rhombohedral CaGe(BO3)2 [#167], (01-18) facet by the study of adsorption in HSE06 (starting from r2SCAN's structures) -> ΔE_ads(H2O) at the HSE06 level -0.85 eV
R-manganese dioxide, (100) facet by the study of adsorption in HSE06 (starting from r2SCAN's structures) -> ΔE_ads(H2O) at the HSE06 level -0.96 eV, ΔE_ads(NH3) at the HSE06 level -1.35 eV, adsorption energy of H2O relative to that of NH3 at the HSE06 level 0.39 eV